r²SCAN predicts that Al2Ga2InAs5 in I-4m2, No. 119 has a computed band gap of 1.11 eV.
r²SCAN gives PbAu3Sr2 in R-3m, No. 166 a crystallographic density D_x of 10.78 g/cc, a mean nearest-neighbour distance of 3.146 Å, a unit-cell parameter a of 5.978 Å, a c-axis lattice parameter of 14.53 Å and a ⟨d_NN⟩ (Pb site, 6-fold coordination) of 2.974 Å.